Simulation summary

compound	space group	method	Co-site μ$_{spin}$ magnitude (incl. SOC) [Bohr magnetons]
CoScSn	Cmcm	DFT (r2SCAN)	1.27